1. monoclinic Rb2SnF2Cl4 [No. 12], on the lattice of Rb2GeF2Cl4: r2SCAN calculated smallest direct gap 3.856 eV
2. trigonal Ba3Sc2WO9 [No. 164]: PBEsol isotropically averaged refractive index n(λ → ∞) 2.246, signed birefringence (nε − nω) -0.014
3. monoclinic InGa3P3Sb [No. 6]: r2SCAN unit-cell edge length a 7.031 Å, b 4.059 Å, length of lattice vector c 7.049 Å, crystal density 4.721 g/cm^3, mean nearest-neighbour distance 2.424 Å, angle β between the conventional lattice vectors a and c 109.7 degrees
4. rhombohedral Mg2Sn3S5 [No. 166]: r2SCAN heat of formation -0.9 eV per atom